Calculations on Cs<sub>10</sub>MoAs<sub>14</sub>O<sub>3</sub>SI<sub>2</sub>(011) surface (space group P1) with r2SCAN+rVV10 (remark: perhaps lowered by a distortion) yield a specific surface energy of 0.2 J/m^2.